DFT results

We ran DFT-r2SCAN on a Ga atom (bonded to 4 O at 1.83 to 1.90 Å) in amorphous mixed oxide of indium, gallium and zinc in the atomic proportions 1:4:1 (defect-free, quenched sample 8) (remark: such values missed their lab check; a learned potential made the glass) and found that its quadrupole coupling C_Q of ⁷¹Ga is 11.8 MHz and its field-gradient asymmetry η is 0.77. When a Ga atom (bonded to 5 O; to 4 O without the defect; 2.42 Å from the defect) at interstitial H (charge -1; as a hydroxyl; nearest metals Ga at 2.3 Å, Ga at 2.4 Å, Ga at 2.4 Å, Zn at 2.7 Å and Ga at 3.1 Å) in amorphous Ga-Zn-O with Ga:Zn = 5:1 is calculated with LAK on r²SCAN geometries (remark: such values missed their lab check; a learned potential made the glass; metals trap two of the electrons; includes a lasting rearrangement of the glass), the quadrupole coupling C_Q of ⁷¹Ga is -17.5 MHz. We ran LAK on r²SCAN geometries on a Ga atom (bonded to 5 O; to 4 O without the defect; 3.92 Å from the defect) at an O vacancy (charge +2; the missing O was bonded to 1 In and 2 Ga; nearest metals In at 1.9 Å, Ga at 2.0 Å, Ga at 2.6 Å, Ga at 2.7 Å and In at 3.3 Å) in amorphous In-Ga-O with In:Ga = 1:5 (remark: such values missed their lab check; a learned potential made the glass; includes a lasting rearrangement of the glass) and found that its quadrupole coupling C_Q of ⁷¹Ga is -27.6 MHz. When a Ga atom (bonded to 5 O; to 6 O without the defect; 2.29 Å from the defect) at an O vacancy with one H 2.6 Å away (charge -1; as H on metal; the missing O was bonded to 4 Ga; the metals nearest to the vacant site are Ga at 1.5 Å, Ga at 1.8 Å, Ga at 2.3 Å, Ga at 2.3 Å and Ga at 3.3 Å) in amorphous Ga2O3 is calculated with DFT-r2SCAN (remark: such values missed their lab check; a learned potential made the glass; metals trap two of the electrons), the quadrupole coupling C_Q of ⁷¹Ga is -18.3 MHz and the field-gradient asymmetry η is 0.19. When a Ga atom (bonded to 5 O; 2.72 Å from the defect) at interstitial H (charge +1; as a hydroxyl; nearest metals In at 2.5 Å, In at 2.5 Å, In at 2.7 Å, Ga at 2.7 Å and Ga at 2.7 Å) in amorphous In-Ga-O with In:Ga = 1:2 is calculated with DFT-r2SCAN (remark: such values missed their lab check; a learned potential made the glass), the quadrupole coupling C_Q of ⁷¹Ga is -15.8 MHz and the field-gradient asymmetry η is 0.54.